First-principles data

Crystal  Symmetry  Functional  Remark  ΔEf [eV/atom]
CrCoSi  P6_3/mmc  LDA  doubtful  -0.4